According to r2SCAN + T-matrix and Boltzmann transport, a substitutional vanadium impurity at the Al site in wurtzite aluminum nitride (+2 charge state, 1 × 10²⁰ defects per cm³, at 300 K within the relaxation time approximation, excluding scattering by free carriers) (remark: this method missed its lab check on dopants that give free carriers; the defect's scattering is probably a little low) has a frequency at which the cumulative κ<sub>L</sub> reaches 50% of its total of 3.8 THz and a phonon mean-free-path threshold below which 50% of heat conduction occurs of 490 nm. At the r2SCAN+rVV10 level, the reaction N-H* + HfCl4 → N-HfCl3* + HCl on (101)-oriented α-cristobalite SiO<sub>2</sub> capped with 4.9 NH<sub>2</sub> per nm² of surface (lateral cell area: 1.63 nm²) (remark: the slab has a lower form; the surface is metastable, as it has a lower form) shows a QTAIM charge of the reacting H atom at the transition state of 0.43 e, a QTAIM charge of the reacting Hf atom at the transition state of 2.52 e and a QTAIM charge of the reacting Cl atom at the transition state of -0.60 e. At the PBE0-D3(BJ)//ωB97X-D3(BJ) level, dissociative electron ionisation of isolated Fe(OAc)<sub>2</sub> (products: Fe(OAc), rearranged OAc⁺, 2 e⁻) (remark: not checked against measurements; a ground state's spin is unsure) shows a thermochemical threshold E<sub>th</sub>(0 K) of 12.55 eV. According to r2SCAN + one-dimensional multiphonon theory with HSE06 coupling, the Pt interstitial (Pt<sub>i</sub>) in 4H-silicon carbide (spin magnetic moments of 0 and 1 μB in charge states 0 and -1, respectively) (remark: such values missed their lab check badly, and real capture can be far faster) has a direct nonradiative multiphonon electron capture cross section at T = 300 K, initial charge state 0 of 3.9e-15 cm². At the PBEsol level, polar orthorhombic (Pca21) Hf0.5Zr0.5O2 with Sr on 3.12% of the cation sites and compensating vacancies on 1.56% of the O sites ((111) film at +3% biaxial strain, one quasi-random Zr16Hf15SrO63 cell, single domain, axis 1 the long one and 3 along the polarization as counted from fluorite) (remark: not checked against measurements; functionals disagree widely) shows a piezoelectric modulus d<sub>33</sub>,f of a laterally clamped film along the surface normal of 3.68 pm/V. According to PBEsol + transition-state theory with r2SCAN vibrations, Mo<sub>5</sub>Si<sub>3</sub> (pentamolybdenum trisilicide) [I4/mcm] (0.2 atomic percent excess molybdenum) (remark: the same calculation in r2SCAN missed its lab check on diffusion in compounds; a lower path may exist) has an activation energy for net-transport (non-tracer) diffusion of Si in the basal plane at 300 °C of 4.91 eV, a lg(D<sub>⊥c</sub>/(cm²/s)) of Si, net-transport non-tracer diffusivity, T = 100 °C of -69.0, a lg(D<sub>⊥c</sub>/(cm²/s)) of Si, net-transport non-tracer diffusivity, T = 300 °C of -46.0 and a lg(D<sub>⊥c</sub>/(cm²/s)) of Si, net-transport non-tracer diffusivity, T = 400 °C of -39.5. According to rev-vdW-DF2, S at a subsurface interstitial site of Ir(111) (energetically most favourable site up to 2.15 Å into the slab, at 1.7 S atoms per square nanometre) (remark: metastable, as a structure with a displaced host atom lies lower) has a maximum host-atom displacement Δr<sub>max</sub> of 1.17 angstrom and an elastic strain energy stored in the host lattice of 4.82 eV. According to HSE06, a substitutional Y impurity at the Ce site (Y<sub>Ce</sub>) in ceria (CeO<sub>2</sub>) has a nearest-neighbor Y-O distance (charge state +3) of 2.19 angstrom, an Y displacement from the ideal lattice site, charge state +3 of 0.42 angstrom, a nearest-neighbor Y-O distance (charge state +2) of 2.19 angstrom, an Y displacement from the ideal lattice site, charge state +2 of 0.37 angstrom, a nearest-neighbor Y-O distance (charge state +1) of 2.24 angstrom and an Y displacement from the ideal lattice site, charge state +1 of 0.28 angstrom. According to HSE06, a substitutional Ge impurity at the Zr site (Ge<sub>Zr</sub>) in ordered Hf<sub>0.5</sub>Zr<sub>0.5</sub>O<sub>2</sub> [Cmmm] has a lowest stable charge state of -2 e. According to HSE06 on r2SCAN geometries, an O atom (bonded to 1 Ga and 3 Zn; 3.86 Å from the defect) at interstitial H (charge +1; as a hydroxyl; nearest metals Zn at 2.3 Å, Ga at 2.4 Å, Ga at 2.8 Å, Zn at 3.0 Å and Zn at 3.1 Å) in amorphous GaZnO_x (Ga/Zn = 1/2) (remark: such values missed their lab check; a learned potential made the glass; includes a lasting rearrangement of the glass) has a nuclear quadrupole coupling constant C_Q of ¹⁷O of -1.94 MHz. According to r2SCAN+rVV10, the band of the Si-Si stretch of SiH2 bonded to two Si (mixed with the motion of the slab's own bonds; the higher in wavenumber of 2 such; one mode per cell) at the reacting site after the step SiH2(g) → SiH2* (at the two atoms of one dimer (bare Si and bare Si)) on (2×1) reconstruction of clean Si(001) (lateral cell size 2.4 nm²) (remark: the product may have lower forms) has a mean internuclear distance r of the bonds taking part in the stretch of 2.321 angstrom, a Cartesian interatomic force constant along the bond of 8.8 eV/Å² and a participation of the named motion in the band of 69 %. According to PBEsol (partly with r2SCAN force constants) + T-matrix and Boltzmann transport, a vacancy on O's site in β-gallium oxide [C2/m] (neutral defect on the three-coordinate oxygen site adjoining two Ga-centered octahedra, averaged over crystal directions) (remark: the same calculation in r2SCAN missed its lab check; a lower structure may have been missed; this charge state may not be the stable one) has a phononic thermal conductivity at 300 K with 1 × 10¹⁷ defects per cubic centimeter of 17.0 W/m-K, a κ<sub>ph</sub> (T = 300 K, n<sub>def</sub> = 1 × 10¹⁸ cm⁻³) of 16.9 W/m-K, a lattice thermal conductivity at 300 K for a defect concentration of 1 × 10¹⁹ cm⁻³ of 16.2 W/m-K, a phonon thermal conductivity at 300 K and a defect density of 1 × 10²⁰ cm⁻³ of 13.5 W/m-K and a k<sub>L</sub> (300 K, defect conc. 1e21 cm⁻³) of 7.44 W/m-K. According to ωB97X-D3(BJ), gaseous SnCl(NH2)2 (name: diamidochlorotin) has a net Hirshfeld charge on the Sn atom of 0.48 e, a net Hirshfeld charge on the Cl atom of -0.24 e, a minimum q<sub>Hirshfeld</sub> among the NH₂ ligands of -0.13 e, a highest net Hirshfeld charge of any amide (NH2) ligand of -0.11 e, a Hirshfeld atomic spin population of tin of 0.53 and a Hirshfeld atomic spin population of chlorine of 0.09. According to B3LYP-D4/C-PCM, the breaking of the Ge–Cl bond in Ge(OH)<sub>3</sub>-Cl by aqueous OH⁻ (extra explicit waters: 3, etchant: 1 M, mechanism: associative) (remark: this method missed its lab check) has a free energy rise between the two structures that determine the ωB97M-V barrier (25 °C) of 49.3 kJ mol⁻¹. At the RPBE level, the Zn-doped (10-13)[1-210] symmetric tilt GB in hcp Ru (areal solute density 1/0.67 nm⁻²) (remark: only its sign in r2SCAN was checked against measurements) shows a Rice-Wang strengthening energy per solute atom (positive = strengthening, negative = embrittling), solute left at its as-cleaved site of -0.99 eV. According to rev-vdW-DF2, the band of the torsion of OH bonded to Hf (the lower in wavenumber of 2 such; one mode per cell) on amorphous HfO<sub>2</sub> surface carrying 6.7 × 10¹⁴ OH/cm² (lateral cell size 1.2 nm²) (remark: such values missed their lab check in r2SCAN+rVV10; one small patch, and a learned potential made the glass; less sure, as it couples to atoms that were held) has a harmonic frequency ω of 369 1/cm. At the r2SCAN+rVV10 level, a polar Pca2_1 Hf<sub>0.5</sub>Zr<sub>0.5</sub>O<sub>2</sub>(001) slab between the Zr faces of two ZrN(111) electrodes shorted together (8 cation planes thick, ordered alloy, rock-salt ZrN strained to fit the film, abrupt single-domain model, polarization counted from cubic fluorite, planes counted from the interface that the polarization points away from) (remark: not checked against measurements; the electrode is strained by up to 6.7%) shows a LDOS at E<sub>F</sub> (cation plane 1) of 0.13 per eV per cation, a LDOS at E<sub>F</sub> (cation plane 2) of 0.012 per eV per cation, a LDOS at E<sub>F</sub> (cation plane 3) of 0.0013 per eV per cation, a LDOS at E<sub>F</sub> (cation plane 4) of 0.0014 per eV per cation, a LDOS at E<sub>F</sub> (cation plane 5) of 0.0074 per eV per cation and a LDOS at E<sub>F</sub> (cation plane 6) of 0.069 per eV per cation. According to ωB97M-V/SMD//B3LYP-D4, the reaction Si(NH<sub>2</sub>)<sub>3</sub>(NHCH<sub>3</sub>) + H<sub>3</sub>PO<sub>4</sub> → CH<sub>3</sub>(NH<sub>2</sub>) + Si(NH<sub>2</sub>)<sub>3</sub>(OP(O)(OH)<sub>2</sub>) in water (undissociated solutes at 1 mol L⁻¹ in pure water, no explicit solvent molecules) (remark: checked against only a few measurements) has a Gibbs free energy of reaction at 25 °C of -91.6 kJ mol⁻¹ and an electronic energy of reaction of -108.1 kJ mol⁻¹. At the PBE0-D3(BJ) level, the gas-phase reaction Al(OAc)3 → Al(OAc)2 + OAc shows a reactant Al-O distance to the leaving group of 1.918 angstrom, a total Wiberg-Mayer bond order to the leaving ligand of 0.76, a QTAIM charge of the leaving ligand in the reactant of -0.85 e and a vertical bond dissociation energy, electronic energy only of 580 kJ mol⁻¹. At the ωB97M-V//r2SCAN+rVV10 level, the reaction Zr* + 4 F* + 2 Hacac(g) → Zr vacancy + ZrF2(acac)2(g) + 2 HF(g) at a top Zr atom (originally bonded to 6 F) on beta-ZrF<sub>4</sub> (100) (lateral cell area of 1.54 nm²) (remark: r2SCAN+rVV10 missed its lab check on which materials etch) shows an energy change of the overall reaction per etched atom of 2.89 eV. At the r2SCAN with semicore states level, a Zn atom (bonded to 4 O at 1.91 to 2.10 Å) in a-InGaZnO (In:Ga:Zn = 1:1:2) (melt-quench model no. 1, without defects) (remark: such values missed their lab check; a learned potential made the glass) shows a ⁶⁷Zn quadrupole coupling constant (C_Q) of 24.0 MHz. According to r2SCAN, the C54-TiSi<sub>2</sub>(001)/H (6.8 nm⁻²)/C54-TiSi<sub>2</sub>(001) junction (order: bottom to top, close-packed rows: parallel, axis convention: a < b < c) (remark: this method missed its lab check; an idealized interface) has a work of separation for the easiest cleavage plane of 3.30 J/m². According to detailed balance with unit sticking on rev-vdW-DF2, adsorbed HfCl<sub>3</sub> on the silicon-terminated (210) surface of HfSi (indexed with b < c < a) (remark: this method missed its lab check on binding energies) has a desorption rate constant at 200 °C, log10(k/s⁻¹) of -22.4, a desorption rate constant at 300 °C, log10(k/s⁻¹) of -15.5 and a desorption rate constant at 400 °C, log10(k/s⁻¹) of -10.6. At the DD-RSH-CAM level, a substitutional La impurity at the Ga site (La<sub>Ga</sub>) in ordered Ga<sub>0.125</sub>Al<sub>0.875</sub>N [Cm] (ordered alloy) shows a 300 K emission peak width (FWHM) for capture of a CBM electron by the +1 charge state of 0.58 eV.